1. 2H-AlN, pair made of a N interstitial and a B-on-Al substitution, charge 0, spin 1/2, about Cs symmetry, nucleus: N with 1 N at 1.36 Å, 1 B at 1.51 Å and 3 Al at 2.07 to 2.29 Å, part of the defect and with the most spin: r²SCAN on HSE06 geometries (remark: in a test radical the isotropic part was over 25% off the all-electron value) isotropic hyperfine parameter A_iso of ¹⁴N 40.3 MHz, ¹⁴N anisotropic hyperfine constant b (A∥ = a + 2b) 31.7 MHz